Computed values

amorphous InGaZnO$_{4}$ cooled from the melt at 3 K/ps, In atom (neighbours O at 2.08, 2.08, 2.15 and 2.20 Å; H at 1.82 Å; nearest metal In at 3.17 Å; 1.82 Å from the defect) at interstitial H (charge -1; as H on metal; nearest metals In at 1.8 Å, Ga at 2.7 Å, Zn at 2.9 Å, Ga at 2.9 Å and In at 2.9 Å) / HSE06 on r2SCAN geometries (remark: such values missed their lab check, which had only other elements; a learned potential made the glass; usually not the lowest form at this charge; includes a lasting rearrangement of the glass) / quadrupole coupling constant C_Q of ¹¹⁵In 236 MHz / EFG asymmetry parameter η 0.85